Calculated properties

the dissociation of Si(CH3)2(OC(CH3)(CHC(CH3)(O)))* into Si(CH3)(OC(CH3)(CHC(CH3)(O)))* and CH3* on Co(0001) was studied in harmonic transition-state theory on RPBE//rev-vdW-DF2, where its log10 of the forward rate constant in s⁻¹ (200 °C) equals 4.3, its log10 of the forward rate constant in s⁻¹ (300 °C) equals 5.7, its log10 of the forward rate constant in s⁻¹ (400 °C) equals 6.6 and its log10 of the backward rate constant in s⁻¹ (300 °C, per site at unit coverages) equals 5.1.